Simulation summary

Formula  Symmetry  Method  Result
MgCu2-type Ni2Sc  -  GGA-PBE  magnetic moment per atom 0.00 Bohr magnetons per atom
zinc-blende BeS  F-43m  HSE  cell volume per atom 14.3 Å³/atom
Cs2SeCl6  #225  r2SCAN+rVV10  mass density 3.48 g/cc; E_hull (compound itself excluded from the hull) -120 meV per atom; E_coh per atom 2.80 eV per atom
LaB2C4  Cmmm  a learned potential, at 300 K with vibrations, on a structure that the potential relaxed and DFT didn't  MLIP atomic volume at 300 K with phonon contributions 11.43 Å³/atom